Calculated properties

Ba2CeReO6 in C2/m, monoclinic / hybrid DFT (HSE06) / computed smallest valence-to-conduction band separation at the same k-point: 1.37 eV
CsHoW2O8 in P-3m1 / r²SCAN shifted to the HSE06 gap / zero-frequency electronic refractive index: 1.71 / ion-clamped dielectric constant: 2.91 / index of refraction at 589 nm: 1.73 / optical anisotropy Δn in the long-wavelength limit: 0.036 / optical birefringence at 589 nm: 0.038 / Abbe number: 40
Be2GeSiAs4 in I-4 / DFT (r2SCAN) / ab-plane hole mass: 0.33 m0 / hole eff. mass (c direction): 0.35 m0
Sc2RhPt3Si4 in P-4m2, tetragonal / DFT (r2SCAN) / ⟨ε_2^inter⟩ (800–2500 nm): 20